First-principles data

We ran HSE06 hybrid DFT on Nb₇TaAs₃P₅ (space group C2) and found that its theoretical gap between filled and empty levels is 0.061 eV.